WC run on monoclinic Ti₂Pt₃Zn (C2/m), (100) facet, 12.3 Å slab finished: net magnetization = 0.1 Bohr magnetons per atom
r2SCAN run on Cr₄Al, (110)-oriented film, slab thickness ca. 9 Å, Miller indices {310} in the underlying cubic lattice, Mn substitution at the outermost Cr positions (remark: doubtful) finished: net magnetization = 0.3 Bohr magnetons per atom
PBEsol run on tetragonal Ti₃FeIr₂ (P4/mmm), (110) facet, 8.2 Å slab finished: net magnetization = 0.1 Bohr magnetons per atom
r²SCAN+D3(BJ) run on trigonal Li₂UBr₆ (P3̄1c), isolated sheet, 2 ML (remark: not the ground state) finished: net magnetization = 0.2 Bohr magnetons per atom